First-principles data

According to DFT-HSE06, Sr2CdSn3 (Cm) has an E_form of -0.5 eV per atom.